Q: What does TASK give for MgZn2S2Se (I-4m2)?
A: The hole effective mass (harmonic mean over directions) is 0.564 m_0.

Task: estimate the MGGAC result for Ag1 Al1 Se4 Zn2 (No. 121).
Answer: hole effective mass (harmonic mean over directions) 0.611 m_0

Task: estimate the SCAN result for Al5 In1 P6 (No. 146).
Answer: hole effective mass (harmonic mean over directions) 0.424 m_0

Task: estimate the r2SCAN+D3(BJ) result for Hf2 S4 Se2 Sn1 (No. 8).
Answer: hole effective mass (harmonic mean over directions) 0.501 m_0

Q: What does PBEsol give for Al1 Ga1 O4 Pb1 (No. 125)?
A: The hole effective mass (harmonic mean over directions) is 0.858 m_0, the shear modulus (VRH average) is 28.69 GPa, the E_VRH is 76.29 GPa, the elastic stiffness c11 is 123.1 GPa and the elastic stiffness c12 is 36.42 GPa.

Task: estimate the r²SCAN result for Na2HgBr2Cl2 (Cmmm) (remark: doubtful).
Answer: hole effective mass (harmonic mean over directions) 1.074 m_0

Q: What does optB86b-vdW give for SrPbWO6 (P312)?
A: The hole effective mass (harmonic mean over directions) is 4.279 m_0.

Q: What does r²SCAN give for Al3 As6 Ga1 In3 Sb1 (No. 8)?
A: The hole effective mass (harmonic mean over directions) is 0.315 m_0, the ω_max(Γ) of the simulation cell is 349.0 cm⁻¹ and the mixing enthalpy with respect to Cm In₃Ga₄SbAs₆ and Cm In₃Al₄SbAs₆ is -3.061 meV atom⁻¹.

Task: estimate the r²SCAN result for O5 Si1 W1 (No. 15).
Answer: hole effective mass (harmonic mean over directions) 3.228 m_0

Q: What does rev-vdW-DF2 give for In2 Na2 S3 Se1 (No. 5)?
A: The hole effective mass (harmonic mean over directions) is 0.615 m_0.

Task: estimate the PBEsol result for F2 I1 Rb1 (No. 194).
Answer: hole effective mass (harmonic mean over directions) 1.457 m_0, elastic stiffness c11 20.93 GPa, elastic stiffness c12 10.38 GPa, elastic stiffness c13 12.38 GPa and elastic stiffness c33 22.91 GPa

Task: estimate the PBEsol result for O3 Pd1 Sr1 (No. 12).
Answer: hole effective mass (harmonic mean over directions) 2.171 m_0, shear modulus (VRH average) 35.72 GPa, E_VRH 94.35 GPa, isotropic Poisson ratio (VRH) 0.321 and aggregate compressional wave velocity V_P 4.738 km s⁻¹

Q: What does r2SCAN+D3(BJ) give for Na2PdS2 (Immm)?
A: The hole effective mass (harmonic mean over directions) is 1.168 m_0.

Q: What does PBEsol+U give for ordered Mg₀.₄Zn₀.₆O (No. 44) (remark: doubtful)?
A: The hole effective mass (harmonic mean over directions) is 1.298 m_0.

Task: estimate the r2SCAN+rVV10 result for Al3 As1 Sb2 (No. 115).
Answer: hole effective mass (harmonic mean over directions) 0.220 m_0

Q: What does r²SCAN give for PbFCl-type LaSeF?
A: The hole effective mass (harmonic mean over directions) is 0.501 m_0.

Task: estimate the PBEsol result for Ba1 Ca1 O3 Pt1 (No. 12).
Answer: hole effective mass (harmonic mean over directions) 1.489 m_0, shear modulus (VRH average) 51.52 GPa, E_VRH 133.9 GPa, isotropic Poisson ratio (VRH) 0.299 and aggregate compressional wave velocity V_P 4.828 km s⁻¹

Task: estimate the LDA result for Cl6 Ge2 Sr1 (No. 12).
Answer: hole effective mass (harmonic mean over directions) 2.773 m_0

Task: estimate the r2SCAN+rVV10 result for Hf1 Se6 Sn2 (No. 12).
Answer: hole effective mass (harmonic mean over directions) 0.424 m_0

Q: What does r2SCAN+D3(BJ)-ATM give for Bi1 Lu1 O4 (No. 15)?
A: The hole effective mass (harmonic mean over directions) is 2.895 m_0.

Task: estimate the PBEsol result for Ba2 Bi1 O2 Sb1 Te3 (No. 8) (remark: doubtful).
Answer: hole effective mass (harmonic mean over directions) 0.276 m_0

Q: What does r²SCAN give for I4 Li2 Sr1 (No. 12)?
A: The hole effective mass (harmonic mean over directions) is 0.983 m_0.

Task: estimate the LDA result for C1 Ga1 O1 Y1 (No. 166).
Answer: hole effective mass (harmonic mean over directions) 0.295 m_0

Task: estimate the LDA result for ordered AlP₀.₈As₀.₂ (No. 82).
Answer: hole effective mass (harmonic mean over directions) 0.325 m_0